DFT results

With r2SCAN+D4, we obtain for rhombohedral Mo5P4Te2 [R3m] a V/N of 17 Å3/atom. Calculations on rhombohedral La-Ni-Os-Pt compound La4NiOs6Pt [R-3m] with r2SCAN yield a bulk modulus B of 173 GPa. With HSE06, we obtain for triclinic SbNOF6 [P-1] a computed minimum direct energy gap of 5.32 eV. Calculations on tetragonal MgPd5S (magnesium palladium sulfide) [P4/mmm] with r2SCAN yield a V/N of 15 Å3/atom. With r2SCAN, we obtain for orthorhombic Hf2Ti2V2O13 (hafnium titanium vanadium oxide) [Cmm2] a magnetization M of 0.0 μB/atom. Calculations on cubic Tl3AsSe3 [P2_13] (temperature: 600, bands: hse06, carriers: holes, doping: 19) with AMSET without the carriers' screening of phonons (r2SCAN's bands fitted to HSE06's, with spin-orbit coupling) yield an AMSET-predicted Seebeck coefficient α at nh = 10¹⁹ cm⁻³ and T = 600 K of 524 μV/K, a (S²σ)_max for hole doping (AMSET, T = 600 K) of 8.5 μW/(cm K²), a (S²σ)_max for hole doping along the highest-PF axis (AMSET, T = 600 K) of 8.5 μW/(cm K²), a p-type power factor anisotropy at 600 K (AMSET, best-axis peak over worst-axis value at the same doping) of 1.0 and a figure of merit zT at 600 K and optimal hole doping, using an assumed value of κl of 0.42. Calculations on LiCuO2 [P21/c] with HSE06 (remark: with a line 83% as strong at 599 cm⁻¹) yield a wavenumber of the most intense Raman band calculated with HSE06 of 535 cm-1. Calculations on SbBrF2 [P21/c] with r2SCAN+D4 yield a volumetric mass density of 4.57 g/cm3 and an energy above the convex hull of competing phases of 17 meV atom⁻¹.